perovskite (BaTiO₃)_8 containing 6 substitutional Zr at Ti positions, single quasi-random supercell, zero stress by DFT (PBEsol) (remark: not checked against measurements) → energy relative to 0.25 perovskite BaTiO3 + 0.75 perovskite BaZrO3 32.4 meV per formula unit